unsupported 6-cation-layer HfO₂ (101) slab cleaved from the tetragonal P42/nmc phase, indexed on a 3.6 × 3.6 × 5.2 Å cell, with 2 H2O taken up on each face, doped with 1 Ti for Hf per 45 Å² cell, dopants in the outermost cation layer at the face with the lower vacuum level before doping / r²SCAN+rVV10 (remark: not checked against measurements; includes the doped film's leaving its phase) / effective coordination number averaged over Ti sites 4.2 / average bond length around titanium 1.885 Å / avg. Ti partial charge (Bader) 2.30 e / mean per-bond change in bond vector at large distances from the dopants 0.22 Å